Calculated properties

When AcHO2 (space group P2_1/m, #11) is calculated with MACE-MPA-0 (machine-learned potential), the Voigt–Reuss–Hill shear modulus is 32.59 GPa, the Hill-averaged Young's modulus is 85.87 GPa, the Poisson's ratio νH in the Hill approximation is 0.317, the longitudinal sound velocity vl (polycrystalline) is 4.147 km/s, the speed of sound (shear waves, polycrystal) is 2.145 km/s and the Debye temperature ΘD from the average sound velocity is 288.4 K. When AuIrY2C (space group P4/mmm, #123) is calculated with MACE-MPA-0 (machine-learned potential), the Voigt–Reuss–Hill shear modulus is 47.50 GPa, the Hill-averaged Young's modulus is 124.9 GPa, the C11 is 168.9 GPa, the C12 is 42.58 GPa, the C13 is 75.47 GPa and the C33 is 375.3 GPa. We ran SevenNet-0 (machine-learned potential) on Ni3Fe2Mn5 (space group Cmmm, #65) and found that its Voigt–Reuss–Hill shear modulus is 49.30 GPa, its Hill-averaged Young's modulus is 131.7 GPa, its Poisson's ratio νH in the Hill approximation is 0.335, its longitudinal sound velocity vl (polycrystalline) is 5.043 km/s, its speed of sound (shear waves, polycrystal) is 2.511 km/s and its Debye temperature ΘD from the average sound velocity is 367.0 K. We ran PET-MAD-S 1.6 (machine-learned potential) on Na4Ba4SeS3F4 (space group I4mm, #107) and found that its Voigt–Reuss–Hill shear modulus is 22.64 GPa, its Hill-averaged Young's modulus is 57.48 GPa, its highest Γ-point phonon frequency of the simulation cell is 324.5 cm⁻¹, its mixing energy relative to BaNaSeF and BaNaSF in the P4/nmm structure is 2.162 meV/atom, its Poisson's ratio νH in the Hill approximation is 0.269 and its longitudinal sound velocity vl (polycrystalline) is 4.224 km/s. When Ta2CaSrN2O4 (space group Pm, #6) is calculated with MACE-MPA-0 (machine-learned potential), the Voigt–Reuss–Hill shear modulus is 73.60 GPa, the Hill-averaged Young's modulus is 185.6 GPa, the highest Γ-point phonon frequency of the simulation cell is 966.4 cm⁻¹, the Poisson's ratio νH in the Hill approximation is 0.261, the longitudinal sound velocity vl (polycrystalline) is 5.611 km/s and the speed of sound (shear waves, polycrystal) is 3.192 km/s. When BiGaNi2Hf2 (space group I-42d, #122) is calculated with SevenNet-l3i5 (machine-learned potential), the Voigt–Reuss–Hill shear modulus is 35.98 GPa, the Hill-averaged Young's modulus is 98.79 GPa, the C11 is 195.7 GPa, the C12 is 95.91 GPa, the C13 is 96.79 GPa and the C33 is 196.8 GPa. When Ga2InAs2Sb (space group I-4m2, #119) is calculated with PBEsol, the Voigt–Reuss–Hill shear modulus is 31.73 GPa, the Hill-averaged Young's modulus is 80.41 GPa, the C11 is 104.4 GPa, the C12 is 24.68 GPa, the C13 is 42.92 GPa and the C33 is 87.88 GPa. We ran MACE-MPA-0 (machine-learned potential) on Co2FeGe2 (space group Pmma, #51) and found that its Voigt–Reuss–Hill shear modulus is 57.06 GPa, its Hill-averaged Young's modulus is 153.6 GPa, its Poisson's ratio νH in the Hill approximation is 0.346, its longitudinal sound velocity vl (polycrystalline) is 5.423 km/s, its speed of sound (shear waves, polycrystal) is 2.632 km/s and its Debye temperature ΘD from the average sound velocity is 375.8 K. We ran MACE-MPA-0 (machine-learned potential) on AuRh2Mg8 (space group C2/m, #12) and found that its Voigt–Reuss–Hill shear modulus is 23.52 GPa, its Hill-averaged Young's modulus is 62.25 GPa, its Poisson's ratio νH in the Hill approximation is 0.323, its longitudinal sound velocity vl (polycrystalline) is 4.302 km/s, its speed of sound (shear waves, polycrystal) is 2.199 km/s and its Debye temperature ΘD from the average sound velocity is 277.2 K. When Y2NbVO8 (space group I-4m2) is calculated with PET-MAD-S 1.6 (machine-learned potential), the Voigt–Reuss–Hill shear modulus is 47.70 GPa, the Hill-averaged Young's modulus is 127.7 GPa, the highest Γ-point phonon frequency of the simulation cell is 898.2 cm⁻¹, the mixing energy relative to YVO4 and YNbO4 in the I41/amd structure is 0.693 meV/atom, the Poisson's ratio νH in the Hill approximation is 0.339 and the longitudinal sound velocity vl (polycrystalline) is 6.618 km/s. When BaZnSe2 (space group P42/m) is calculated with r2SCAN, the Voigt–Reuss–Hill shear modulus is 12.88 GPa, the Hill-averaged Young's modulus is 33.18 GPa, the C11 is 40.42 GPa, the C12 is 12.23 GPa, the C13 is 20.65 GPa and the C33 is 51.75 GPa. We ran PET-OMat-S (machine-learned potential) on GaNiSc2 (space group P4/mmm, #123) and found that its Voigt–Reuss–Hill shear modulus is 47.27 GPa, its Hill-averaged Young's modulus is 121.1 GPa, its C11 is 148.6 GPa, its C12 is 62.71 GPa, its C13 is 70.59 GPa and its C33 is 124.3 GPa. We ran PET-MAD-S 1.6 (machine-learned potential) on In5Ir2Ba (space group Immm, #71) and found that its Voigt–Reuss–Hill shear modulus is 30.28 GPa, its Hill-averaged Young's modulus is 78.60 GPa, its Poisson's ratio νH in the Hill approximation is 0.298, its longitudinal sound velocity vl (polycrystalline) is 3.355 km/s, its speed of sound (shear waves, polycrystal) is 1.800 km/s and its Debye temperature ΘD from the average sound velocity is 206.5 K. We ran SevenNet-0 (machine-learned potential) on Ga3AlB3N7 (space group R3m) and found that its Voigt–Reuss–Hill shear modulus is 67.30 GPa, its Hill-averaged Young's modulus is 184.8 GPa, its C11 is 299.5 GPa, its C12 is 238.2 GPa, its C13 is 140.3 GPa and its C33 is 576.3 GPa. When Sr2GeNAs (space group P2_1/m, #11) is calculated with PBEsol, the Voigt–Reuss–Hill shear modulus is 25.76 GPa, the Hill-averaged Young's modulus is 66.27 GPa, the Poisson's ratio νH in the Hill approximation is 0.286, the longitudinal sound velocity vl (polycrystalline) is 4.207 km/s, the speed of sound (shear waves, polycrystal) is 2.301 km/s and the Debye temperature ΘD from the average sound velocity is 268.6 K. We ran MACE-MPA-0 (machine-learned potential) on TaAlO4 (space group P2/c, #13) and found that its Voigt–Reuss–Hill shear modulus is 93.83 GPa, its Hill-averaged Young's modulus is 243.0 GPa, its Poisson's ratio νH in the Hill approximation is 0.295, its longitudinal sound velocity vl (polycrystalline) is 6.661 km/s, its speed of sound (shear waves, polycrystal) is 3.592 km/s and its Debye temperature ΘD from the average sound velocity is 547.8 K. When NaAlSe2 (space group C2/m) is calculated with PBEsol, the Voigt–Reuss–Hill shear modulus is 5.97 GPa, the Hill-averaged Young's modulus is 16.28 GPa, the Poisson's ratio νH in the Hill approximation is 0.363, the longitudinal sound velocity vl (polycrystalline) is 3.128 km/s and the speed of sound (shear waves, polycrystal) is 1.451 km/s. We ran MEAM (force field) on NiPd (space group P3m1, #156) and found that its Voigt–Reuss–Hill shear modulus is 64.55 GPa, its Hill-averaged Young's modulus is 173.7 GPa, its C11 is 296.1 GPa, its C12 is 160.9 GPa, its C13 is 121.1 GPa and its C33 is 292.1 GPa. We ran PET-MAD-S 1.6+D3(BJ) (machine-learned potential) on HgAg2GeSSe3 (space group Cm, #8) and found that its Voigt–Reuss–Hill shear modulus is 12.83 GPa, its Hill-averaged Young's modulus is 35.09 GPa, its Poisson's ratio νH in the Hill approximation is 0.367, its longitudinal sound velocity vl (polycrystalline) is 3.123 km/s, its speed of sound (shear waves, polycrystal) is 1.430 km/s and its Debye temperature ΘD from the average sound velocity is 163.9 K. When Ga6Ni2Ru3Co (space group I4mm, #107) is calculated with PET-OMat-S (machine-learned potential), the Voigt–Reuss–Hill shear modulus is 70.24 GPa, the Hill-averaged Young's modulus is 185.5 GPa, the highest Γ-point phonon frequency of the simulation cell is 251.1 cm⁻¹, the mixing energy relative to Co2NiGa3 and Ru2NiGa3 in the P4/mmm structure is -0.865 meV/atom, the Poisson's ratio νH in the Hill approximation is 0.320 and the longitudinal sound velocity vl (polycrystalline) is 5.302 km/s. We ran EAM (force field) on Pt3Ti5 (space group Cmmm, #65) and found that its Voigt–Reuss–Hill shear modulus is 30.89 GPa, its Hill-averaged Young's modulus is 86.13 GPa, its highest Γ-point phonon frequency of the simulation cell is 294.3 cm⁻¹, its Poisson's ratio νH in the Hill approximation is 0.394, its longitudinal sound velocity vl (polycrystalline) is 4.127 km/s and its speed of sound (shear waves, polycrystal) is 1.724 km/s. We ran SevenNet-l3i5 (machine-learned potential) on NiCo5V2 (space group I4/mmm, #139) and found that its Voigt–Reuss–Hill shear modulus is 87.53 GPa, its Hill-averaged Young's modulus is 233.2 GPa, its highest Γ-point phonon frequency of the simulation cell is 318.0 cm⁻¹, its mixing energy relative to VCo3 and VNi3 in the Pm-3m structure is -0.506 meV/atom, its Poisson's ratio νH in the Hill approximation is 0.332 and its longitudinal sound velocity vl (polycrystalline) is 6.336 km/s. When HfZrNi2Au (space group Cmmm) is calculated with PET-OMat-S (machine-learned potential), the Voigt–Reuss–Hill shear modulus is 58.48 GPa, the Hill-averaged Young's modulus is 155.9 GPa, the highest Γ-point phonon frequency of the simulation cell is 256.1 cm⁻¹, the mixing energy relative to Hf2Ni2Au and Zr2Ni2Au in the P4/mbm structure is 1.703 meV/atom, the Poisson's ratio νH in the Hill approximation is 0.333 and the longitudinal sound velocity vl (polycrystalline) is 4.434 km/s. We ran HSE06 on GaAlTe5 (space group I-4, #82) and found that its Voigt–Reuss–Hill shear modulus is 16.68 GPa, its Hill-averaged Young's modulus is 36.98 GPa, its mixing energy relative to Ga2Te5 and Al2Te5 in the I4/m structure is 0.855 meV/atom, its Poisson's ratio νH in the Hill approximation is 0.109, its longitudinal sound velocity vl (polycrystalline) is 2.665 km/s and its speed of sound (shear waves, polycrystal) is 1.766 km/s.